Relaxed structures from a DFT study of Ir at the Σ3 (111)[1-10] symmetric tilt grain boundary in fcc Cu

They can include metastable forms and reference structures, such as a clean host or a free molecule. Learned potentials proposed many of the starting structures, and made any amorphous part.

A periodic cell (Cu143Ir), relaxed in r2SCAN with the first 12 atoms held:
144
Lattice="7.5851 -4.3793 0 7.5851 4.3793 0 0 0 24.7719" pbc="T T T"
Cu 5.057 -2.19 0
Cu 7.585 -2.19 0
Cu 10.113 -2.19 0
Cu 1.264 0 0
Cu 3.793 0 0
Cu 6.321 0 0
Cu 8.849 0 0
Cu 11.378 0 0
Cu 13.906 0 0
Cu 5.057 2.19 0
Cu 7.585 2.19 0
Cu 10.113 2.19 0
Cu 6.313 -2.914 2.066
Cu 8.842 -2.914 2.066
Cu 2.521 -0.724 2.065
Cu 5.049 -0.725 2.066
Cu 7.577 -0.725 2.065
Cu 10.106 -0.724 2.065
Cu 12.635 -0.724 2.065
Cu 3.785 1.465 2.066
Cu 6.313 1.465 2.066
Cu 8.842 1.465 2.066
Cu 11.37 1.466 2.066
Cu 7.578 3.655 2.066
Cu 7.57 -3.639 4.125
Cu 3.779 -1.45 4.126
Cu 6.307 -1.449 4.128
Cu 8.835 -1.45 4.125
Cu 11.365 -1.448 4.127
Cu 2.516 0.74 4.125
Cu 5.044 0.74 4.127
Cu 7.57 0.738 4.127
Cu 10.101 0.739 4.127
Cu 12.627 0.74 4.128
Cu 6.307 2.93 4.125
Cu 8.836 2.928 4.125
Cu 5.036 -2.174 6.189
Cu 7.566 -2.175 6.186
Cu 10.096 -2.175 6.185
Cu 1.246 0.013 6.181
Cu 3.775 0.014 6.186
Cu 6.302 0.014 6.194
Cu 8.831 0.011 6.189
Cu 11.359 0.014 6.194
Cu 13.887 0.014 6.186
Cu 5.04 2.205 6.189
Cu 7.567 2.202 6.185
Cu 10.095 2.202 6.186
Cu 6.292 -2.899 8.246
Cu 8.825 -2.901 8.24
Cu 2.505 -0.713 8.241
Cu 3.772 1.48 8.248
Cu 8.825 1.473 8.248
Cu 7.56 3.667 8.24
Cu 5.028 -0.71 8.254
Cu 7.559 -0.717 8.254
Cu 10.089 -0.716 8.254
Cu 12.621 -0.708 8.254
Cu 6.3 1.48 8.254
Cu 11.349 1.48 8.254
Cu 7.541 -3.619 10.285
Cu 3.76 -1.437 10.317
Cu 6.283 -1.435 10.314
Cu 8.819 -1.44 10.315
Cu 11.356 -1.434 10.313
Cu 7.556 0.743 10.313
Cu 10.083 0.743 10.315
Cu 2.513 0.76 10.287
Cu 5.034 0.757 10.314
Cu 12.605 0.757 10.314
Cu 6.293 2.942 10.315
Cu 8.819 2.925 10.287
Cu 5.009 -2.157 12.388
Cu 7.527 -2.144 12.387
Cu 10.104 -2.143 12.387
Ir 1.228 0.025 12.388
Cu 3.787 0.036 12.387
Cu 6.286 0.024 12.387
Cu 8.815 0.009 12.387
Cu 11.344 0.025 12.387
Cu 13.842 0.035 12.387
Cu 5.036 2.222 12.387
Cu 7.544 2.182 12.387
Cu 10.084 2.184 12.387
Cu 7.541 -3.62 14.489
Cu 3.762 -1.437 14.459
Cu 6.284 -1.435 14.46
Cu 8.821 -1.441 14.458
Cu 11.357 -1.435 14.46
Cu 7.557 0.742 14.46
Cu 10.084 0.743 14.459
Cu 2.514 0.759 14.487
Cu 5.034 0.755 14.459
Cu 12.606 0.756 14.46
Cu 6.294 2.941 14.458
Cu 8.82 2.924 14.487
Cu 6.292 -2.899 16.527
Cu 8.825 -2.9 16.533
Cu 2.505 -0.713 16.532
Cu 5.029 -0.71 16.52
Cu 7.561 -0.718 16.519
Cu 10.091 -0.716 16.518
Cu 12.623 -0.709 16.519
Cu 3.773 1.48 16.525
Cu 6.301 1.479 16.519
Cu 8.826 1.473 16.525
Cu 11.35 1.48 16.52
Cu 7.56 3.667 16.533
Cu 5.036 -2.175 18.585
Cu 7.566 -2.175 18.588
Cu 10.097 -2.175 18.588
Cu 1.246 0.014 18.592
Cu 3.775 0.015 18.586
Cu 6.302 0.013 18.579
Cu 8.831 0.011 18.584
Cu 11.36 0.014 18.579
Cu 13.887 0.014 18.588
Cu 5.041 2.205 18.584
Cu 7.567 2.202 18.588
Cu 10.095 2.202 18.586
Cu 7.57 -3.638 20.649
Cu 3.778 -1.449 20.646
Cu 6.306 -1.448 20.646
Cu 8.835 -1.45 20.648
Cu 11.364 -1.448 20.646
Cu 2.516 0.741 20.648
Cu 5.044 0.74 20.645
Cu 7.57 0.739 20.646
Cu 10.1 0.74 20.645
Cu 12.627 0.74 20.646
Cu 6.307 2.931 20.648
Cu 8.835 2.929 20.648
Cu 6.312 -2.913 22.706
Cu 8.841 -2.913 22.707
Cu 2.52 -0.724 22.707
Cu 5.049 -0.724 22.707
Cu 7.576 -0.725 22.707
Cu 10.106 -0.724 22.707
Cu 12.634 -0.723 22.707
Cu 3.785 1.466 22.706
Cu 6.313 1.465 22.707
Cu 8.841 1.465 22.706
Cu 11.37 1.466 22.707
Cu 7.577 3.655 22.707

A periodic cell (Cu143Ir), relaxed in r2SCAN with the first 12 atoms held:
144
Lattice="7.5851 -4.3793 0 7.5851 4.3793 0 0 0 24.7719" pbc="T T T"
Cu 5.057 -2.19 0
Cu 7.585 -2.19 0
Cu 10.113 -2.19 0
Cu 1.264 0 0
Cu 3.793 0 0
Cu 6.321 0 0
Cu 8.849 0 0
Cu 11.378 0 0
Cu 13.906 0 0
Cu 5.057 2.19 0
Cu 7.585 2.19 0
Cu 10.113 2.19 0
Cu 6.313 -2.915 2.067
Cu 8.842 -2.915 2.065
Cu 2.522 -0.727 2.064
Cu 5.05 -0.726 2.065
Cu 7.578 -0.725 2.067
Cu 10.107 -0.726 2.065
Cu 12.636 -0.724 2.066
Cu 3.787 1.464 2.064
Cu 6.315 1.464 2.066
Cu 8.841 1.463 2.066
Cu 11.371 1.464 2.066
Cu 7.579 3.654 2.065
Cu 7.573 -3.641 4.125
Cu 3.78 -1.454 4.125
Cu 6.306 -1.451 4.126
Cu 8.836 -1.452 4.125
Cu 11.367 -1.452 4.123
Cu 2.517 0.737 4.121
Cu 5.046 0.738 4.125
Cu 7.573 0.738 4.131
Cu 10.101 0.735 4.127
Cu 12.629 0.738 4.131
Cu 6.311 2.928 4.127
Cu 8.838 2.926 4.123
Cu 5.035 -2.177 6.191
Cu 7.562 -2.176 6.186
Cu 10.096 -2.178 6.18
Cu 1.246 0.01 6.18
Cu 3.777 0.01 6.181
Cu 6.3 0.013 6.191
Cu 8.83 0.007 6.191
Cu 11.361 0.007 6.191
Cu 13.891 0.014 6.191
Cu 5.044 2.203 6.187
Cu 7.571 2.202 6.191
Cu 10.096 2.195 6.187
Cu 8.811 -2.896 8.225
Cu 2.506 -0.735 8.227
Cu 3.787 1.483 8.227
Cu 6.293 -2.903 8.255
Cu 5.037 -0.718 8.254
Cu 7.558 -0.712 8.255
Cu 10.091 -0.714 8.253
Cu 12.625 -0.712 8.254
Cu 6.305 1.476 8.255
Cu 8.826 1.466 8.254
Cu 11.356 1.466 8.255
Cu 7.561 3.662 8.253
Cu 7.532 -3.633 10.323
Cu 3.78 -1.469 10.322
Cu 6.294 -1.443 10.323
Cu 8.81 -1.42 10.323
Cu 11.368 -1.419 10.322
Ir 2.503 0.746 10.315
Cu 5.059 0.747 10.322
Cu 7.56 0.745 10.322
Cu 10.088 0.744 10.322
Cu 12.617 0.746 10.322
Cu 6.297 2.936 10.322
Cu 8.81 2.909 10.322
Cu 5.03 -2.175 12.396
Cu 7.55 -2.168 12.396
Cu 10.084 -2.157 12.416
Cu 1.222 0.011 12.416
Cu 3.774 0.012 12.418
Cu 6.295 0.017 12.396
Cu 8.818 0.023 12.396
Cu 11.35 0.023 12.396
Cu 13.871 0.017 12.396
Cu 5.033 2.21 12.398
Cu 7.552 2.204 12.396
Cu 10.085 2.202 12.398
Cu 7.558 -3.635 14.468
Cu 3.772 -1.448 14.468
Cu 6.298 -1.445 14.46
Cu 8.824 -1.442 14.468
Cu 11.356 -1.442 14.467
Cu 2.505 0.744 14.467
Cu 5.038 0.743 14.468
Cu 7.562 0.744 14.463
Cu 10.091 0.743 14.46
Cu 12.619 0.745 14.463
Cu 6.299 2.934 14.46
Cu 8.824 2.931 14.467
Cu 6.301 -2.907 16.524
Cu 8.831 -2.908 16.526
Cu 2.51 -0.719 16.525
Cu 5.04 -0.719 16.526
Cu 7.565 -0.718 16.524
Cu 10.096 -0.718 16.527
Cu 12.627 -0.717 16.524
Cu 3.775 1.471 16.525
Cu 6.305 1.473 16.524
Cu 8.832 1.468 16.524
Cu 11.359 1.468 16.524
Cu 7.567 3.661 16.527
Cu 5.041 -2.181 18.586
Cu 7.57 -2.18 18.585
Cu 10.099 -2.18 18.586
Cu 1.249 0.009 18.586
Cu 3.778 0.009 18.585
Cu 6.306 0.01 18.586
Cu 8.833 0.008 18.587
Cu 11.364 0.009 18.587
Cu 13.891 0.012 18.587
Cu 5.042 2.199 18.585
Cu 7.571 2.198 18.587
Cu 10.099 2.199 18.585
Cu 7.574 -3.642 20.648
Cu 3.781 -1.453 20.648
Cu 6.31 -1.453 20.645
Cu 8.838 -1.453 20.648
Cu 11.366 -1.454 20.648
Cu 2.517 0.737 20.645
Cu 5.045 0.737 20.648
Cu 7.573 0.737 20.649
Cu 10.102 0.737 20.645
Cu 12.63 0.737 20.649
Cu 6.31 2.927 20.645
Cu 8.838 2.927 20.648
Cu 6.315 -2.915 22.707
Cu 8.844 -2.916 22.706
Cu 2.522 -0.725 22.707
Cu 5.051 -0.727 22.707
Cu 7.578 -0.727 22.707
Cu 10.107 -0.726 22.707
Cu 12.636 -0.726 22.707
Cu 3.786 1.463 22.707
Cu 6.314 1.464 22.708
Cu 8.843 1.464 22.707
Cu 11.371 1.464 22.708
Cu 7.578 3.654 22.707

A slab (Cu143Ir), relaxed in r2SCAN with the first 12 atoms held:
144
Lattice="7.5851 -4.3793 0 7.5851 4.3793 0 0 0 35.64" pbc="T T F"
Cu 5.057 -2.19 18.85
Cu 7.586 -2.19 18.85
Cu 10.114 -2.19 18.85
Cu 1.265 0 18.85
Cu 3.793 0 18.85
Cu 6.322 0 18.85
Cu 8.85 0 18.85
Cu 11.378 0 18.85
Cu 13.907 0 18.85
Cu 5.057 2.189 18.85
Cu 7.586 2.189 18.85
Cu 10.114 2.189 18.85
Cu 1.265 0.03 6.442
Cu 7.554 2.164 6.442
Cu 10.146 2.165 6.44
Cu 5.067 -2.203 6.459
Cu 7.587 -2.184 6.46
Cu 10.113 -2.184 6.46
Cu 3.804 0 6.462
Cu 6.31 -0.011 6.46
Cu 8.85 -0.019 6.462
Cu 11.389 -0.012 6.459
Cu 13.896 0 6.463
Cu 5.048 2.176 6.46
Cu 7.566 -3.626 8.515
Cu 3.825 -1.463 8.513
Cu 6.319 -1.466 8.514
Cu 8.848 -1.469 8.514
Cu 11.377 -1.465 8.515
Cu 5.059 0.727 8.514
Cu 7.568 0.694 8.514
Cu 10.127 0.694 8.514
Cu 12.636 0.727 8.514
Cu 2.545 0.752 8.514
Cu 6.286 2.916 8.515
Ir 8.847 2.914 8.491
Cu 6.312 -2.92 10.581
Cu 8.847 -2.921 10.582
Cu 2.538 -0.728 10.598
Cu 5.061 -0.731 10.581
Cu 7.583 -0.742 10.58
Cu 10.111 -0.742 10.581
Cu 12.633 -0.731 10.581
Cu 8.847 1.44 10.599
Cu 3.797 1.459 10.581
Cu 6.316 1.453 10.582
Cu 11.379 1.453 10.581
Cu 7.571 3.652 10.6
Cu 5.052 -2.189 12.646
Cu 7.582 -2.198 12.646
Cu 10.113 -2.197 12.646
Cu 3.794 -0.001 12.648
Cu 6.323 -0.003 12.646
Cu 8.847 -0.008 12.648
Cu 11.371 -0.003 12.646
Cu 13.901 -0.001 12.649
Cu 5.059 2.19 12.646
Cu 1.262 -0.003 12.654
Cu 7.583 2.186 12.654
Cu 10.112 2.186 12.653
Cu 7.584 -3.652 14.716
Cu 3.791 -1.461 14.716
Cu 6.32 -1.462 14.71
Cu 8.849 -1.464 14.713
Cu 11.377 -1.462 14.71
Cu 2.529 0.727 14.717
Cu 5.058 0.729 14.713
Cu 7.586 0.727 14.717
Cu 10.111 0.727 14.716
Cu 12.639 0.729 14.712
Cu 6.321 2.918 14.716
Cu 8.849 2.917 14.719
Cu 6.319 -2.919 16.779
Cu 8.848 -2.92 16.78
Cu 2.528 -0.73 16.782
Cu 5.056 -0.731 16.779
Cu 7.583 -0.731 16.779
Cu 10.113 -0.731 16.779
Cu 12.64 -0.731 16.779
Cu 3.792 1.46 16.779
Cu 6.32 1.459 16.78
Cu 8.848 1.459 16.782
Cu 11.377 1.459 16.78
Cu 7.584 3.649 16.782
Cu 6.321 -2.918 20.92
Cu 8.849 -2.918 20.921
Cu 2.528 -0.729 20.922
Cu 5.056 -0.729 20.92
Cu 7.585 -0.729 20.92
Cu 10.113 -0.729 20.92
Cu 12.642 -0.729 20.92
Cu 3.792 1.46 20.921
Cu 6.32 1.46 20.921
Cu 8.849 1.461 20.922
Cu 11.378 1.46 20.921
Cu 7.585 3.65 20.922
Cu 7.585 -3.648 22.986
Cu 3.793 -1.459 22.986
Cu 6.321 -1.458 22.986
Cu 8.85 -1.458 22.986
Cu 11.378 -1.458 22.986
Cu 2.528 0.731 22.986
Cu 5.057 0.731 22.986
Cu 7.585 0.731 22.986
Cu 10.114 0.732 22.986
Cu 12.642 0.731 22.986
Cu 6.321 2.921 22.986
Cu 8.849 2.921 22.988
Cu 5.056 -2.186 25.052
Cu 7.584 -2.186 25.052
Cu 10.112 -2.187 25.052
Cu 1.263 0.003 25.052
Cu 3.791 0.003 25.052
Cu 6.319 0.003 25.052
Cu 8.848 0.003 25.052
Cu 11.377 0.003 25.052
Cu 13.905 0.003 25.052
Cu 5.055 2.193 25.052
Cu 7.583 2.193 25.052
Cu 10.112 2.193 25.053
Cu 6.317 -2.915 27.111
Cu 8.845 -2.914 27.112
Cu 2.524 -0.725 27.112
Cu 5.052 -0.725 27.111
Cu 7.581 -0.725 27.111
Cu 10.109 -0.725 27.111
Cu 12.638 -0.725 27.111
Cu 3.788 1.464 27.111
Cu 6.317 1.465 27.112
Cu 8.845 1.464 27.112
Cu 11.374 1.464 27.112
Cu 7.581 3.654 27.112
Cu 7.583 -3.646 29.154
Cu 3.791 -1.456 29.154
Cu 6.319 -1.456 29.153
Cu 8.848 -1.456 29.154
Cu 11.376 -1.457 29.153
Cu 2.527 0.733 29.154
Cu 5.055 0.733 29.154
Cu 7.583 0.733 29.154
Cu 10.112 0.733 29.154
Cu 12.64 0.733 29.154
Cu 6.319 2.923 29.154
Cu 8.848 2.923 29.154

A slab (Cu143Ir), relaxed in r2SCAN with the first 12 atoms held:
144
Lattice="7.5851 -4.3793 0 7.5851 4.3793 0 0 0 35.64" pbc="T T F"
Cu 5.057 -2.19 18.85
Cu 7.586 -2.19 18.85
Cu 10.114 -2.19 18.85
Cu 1.265 0 18.85
Cu 3.793 0 18.85
Cu 6.322 0 18.85
Cu 8.85 0 18.85
Cu 11.378 0 18.85
Cu 13.907 0 18.85
Cu 5.057 2.189 18.85
Cu 7.586 2.189 18.85
Cu 10.114 2.189 18.85
Cu 5.054 -2.184 6.48
Cu 7.582 -2.184 6.48
Cu 10.11 -2.184 6.481
Cu 1.261 0.005 6.481
Cu 3.789 0.005 6.481
Cu 6.318 0.005 6.481
Cu 8.846 0.005 6.481
Cu 11.374 0.005 6.481
Cu 13.903 0.005 6.481
Cu 5.053 2.195 6.481
Cu 7.582 2.195 6.48
Cu 10.11 2.195 6.481
Cu 7.581 -3.644 8.523
Cu 3.788 -1.454 8.523
Cu 6.317 -1.454 8.522
Cu 8.845 -1.454 8.523
Cu 11.373 -1.454 8.523
Cu 2.524 0.736 8.523
Cu 5.052 0.736 8.523
Cu 7.581 0.736 8.523
Cu 10.109 0.736 8.522
Cu 12.637 0.736 8.523
Cu 6.317 2.925 8.522
Cu 8.845 2.925 8.523
Cu 6.32 -2.916 10.582
Cu 8.849 -2.916 10.582
Cu 2.528 -0.727 10.582
Cu 5.056 -0.727 10.582
Cu 7.584 -0.727 10.582
Cu 10.113 -0.726 10.582
Cu 12.641 -0.727 10.582
Cu 3.792 1.463 10.582
Cu 6.32 1.463 10.582
Cu 8.849 1.463 10.582
Cu 11.377 1.463 10.582
Cu 7.584 3.652 10.582
Cu 5.056 -2.187 12.648
Cu 7.584 -2.187 12.648
Cu 10.112 -2.187 12.647
Cu 1.263 0.003 12.647
Cu 3.792 0.003 12.647
Cu 6.32 0.003 12.648
Cu 8.848 0.003 12.648
Cu 11.377 0.003 12.648
Cu 13.905 0.003 12.648
Cu 5.056 2.193 12.648
Cu 7.584 2.193 12.648
Cu 10.112 2.193 12.648
Cu 7.583 -3.646 14.714
Cu 3.791 -1.457 14.714
Cu 6.319 -1.457 14.715
Cu 8.847 -1.457 14.714
Cu 11.375 -1.457 14.714
Cu 2.526 0.733 14.713
Cu 5.055 0.732 14.714
Cu 7.583 0.733 14.715
Cu 10.111 0.733 14.715
Cu 12.64 0.733 14.715
Cu 6.319 2.922 14.715
Cu 8.847 2.923 14.714
Cu 6.319 -2.918 16.78
Cu 8.848 -2.918 16.779
Cu 2.527 -0.728 16.779
Cu 5.055 -0.728 16.78
Cu 7.584 -0.728 16.78
Cu 10.112 -0.728 16.78
Cu 12.64 -0.728 16.78
Cu 3.79 1.461 16.779
Cu 6.319 1.462 16.78
Cu 8.848 1.462 16.78
Cu 11.376 1.462 16.78
Cu 7.583 3.651 16.78
Cu 6.323 -2.921 20.922
Cu 8.851 -2.921 20.92
Cu 2.531 -0.733 20.92
Cu 5.059 -0.732 20.922
Cu 7.587 -0.731 20.922
Cu 10.116 -0.732 20.921
Cu 12.646 -0.731 20.921
Cu 3.796 1.458 20.92
Cu 6.325 1.458 20.922
Cu 8.852 1.456 20.922
Cu 11.381 1.457 20.922
Cu 7.588 3.648 20.921
Cu 7.585 -3.651 22.984
Cu 3.796 -1.466 22.984
Cu 6.322 -1.461 22.99
Cu 8.85 -1.46 22.984
Cu 11.383 -1.461 22.984
Cu 2.531 0.727 22.978
Cu 5.063 0.729 22.984
Cu 7.589 0.728 22.991
Cu 10.116 0.724 22.989
Cu 12.645 0.727 22.991
Cu 6.327 2.919 22.989
Cu 8.852 2.914 22.984
Cu 10.115 -2.188 25.037
Cu 1.262 -0.004 25.037
Cu 3.798 -0.004 25.037
Cu 5.056 -2.191 25.06
Cu 7.584 -2.19 25.053
Cu 6.321 -0.001 25.06
Cu 8.85 -0.004 25.06
Cu 11.38 -0.003 25.06
Cu 13.909 0 25.06
Cu 5.061 2.19 25.054
Cu 7.588 2.188 25.06
Cu 10.114 2.184 25.054
Cu 6.324 -2.923 27.123
Cu 8.84 -2.916 27.085
Cu 2.531 -0.746 27.084
Cu 5.06 -0.733 27.12
Cu 7.589 -0.733 27.123
Cu 10.116 -0.732 27.118
Cu 12.643 -0.733 27.122
Cu 3.807 1.464 27.084
Cu 6.323 1.456 27.123
Cu 8.851 1.458 27.123
Cu 11.381 1.458 27.123
Cu 7.587 3.646 27.119
Ir 2.536 0.724 29.136
Cu 7.578 -3.647 29.192
Cu 3.801 -1.48 29.193
Cu 6.319 -1.46 29.165
Cu 8.843 -1.457 29.192
Cu 11.396 -1.456 29.191
Cu 5.077 0.731 29.192
Cu 7.592 0.724 29.159
Cu 10.119 0.716 29.165
Cu 12.648 0.724 29.159
Cu 6.335 2.919 29.164
Cu 8.854 2.899 29.191
